formula, system, theory, remark, result
"Bi:HfO₂ in the non-polar Pbcn phase, with Bi on 6.25% of cation sites and compensating V_O on 1.56% of O sites", "stress-free, one quasi-random Hf30Bi2O63 cell", GGA-PBEsol, not checked against measurements, calculated band gap (counting any defect levels) 3.1 eV
gas-phase reaction SiF3(OEt) → SiF3(OH) + C2H4, -, r²SCAN-D4//PBE0-D3(BJ), not checked against measurements, activation enthalpy at 298 K (one step) 227.4 kJ/mol